Simulation summary

## O2 on Co(0001), with oxygen at 1/2 ML
the mean of r²SCAN and BEEF-vdW results
O2 dissociation barrier: 0.45 eV
O2 dissociative adsorption energy: -1.84 eV
work function before O2 arrives: 6.44 eV

## O2 on 1/2 ML O/V(110)
r²SCAN (VASP) results
O2 dissociation barrier: 0.00 eV
O2 dissociative adsorption energy: -8.68 eV
work function before O2 arrives: 5.29 eV